HCN adsorbed on bare Cu(111), coverage 1.14 per nm², intact | r2SCAN+rVV10 | length of the shortest adsorbate-to-surface N-Cu bond: 1.96 Å | length of the shortest adsorbate-to-surface C-Cu bond: 2.10 Å | largest change in C–N bond distance upon adsorption: 0.124 Å | largest change in C–H bond distance upon adsorption: 0.028 Å